Compound, Symmetry, Case, Theory, Remark, Result
HfZr2SiO8, "C2/m, No. 12", "-3% strain along [100], no Poisson relaxation", GGA-PBEsol, -, hole conductivity effective mass (directional harmonic mean) 2.877 m₀; energy relative to the unstrained structure 8.989 meV atom⁻¹; uniaxial normal stress (compression negative) -8.164 GPa
W2MoS6 (tungsten molybdenum sulfide), "P3m1, No. 156", -, r2SCAN+rVV10, -, hole conductivity effective mass (directional harmonic mean) 0.700 m₀
BaCaSn2O6, P4/mmm, -, GGA-PBE, doubtful, hole conductivity effective mass (directional harmonic mean) 1.012 m₀
Si2As2O, "Cmc2_1, No. 36", -2.25% (100) biaxial strain, PBEsol+D3(BJ), -, hole conductivity effective mass (directional harmonic mean) 0.524 m₀